| formula | space group | system | theory | formation energy [eV] |
|---|---|---|---|---|
| Ag3AsS4 | Pmn21 | neutral S vacancy, S-rich | r2SCAN | 0.61 |
| Li7TaO6 | R3 | neutral O vacancy, O-rich | r2SCAN | 7.05 |